Computed values

formula; symmetry; system; method; result
BaYHO2; P4/mmm; -; HSE06; theoretical Eg 3.82 eV
PbTaZr₂LuC₃; P6̄m2; -; r2SCAN; heat of formation -0.82 eV per atom
CuN₂O₆; P2₁/c; scheme: MBD-FI, parts: layers; HSE06+TS (on r2SCAN+U+rVV10's structures); HSE06+TS exfoliation energy 8.0 meV Å⁻²
Sn₂IrBa(0 1 0); Cmcm; slab: large; RPBE; "RPBE-calculated carbon adsorption energy ΔE_C* 3.48 eV; CH₃ adsorption energy using the revised PBE functional of Hammer, Hansen and Nørskov 0.81 eV; relative adsorption energy Ead(C) − Ead(CH₃) at the RPBE level 2.67 eV"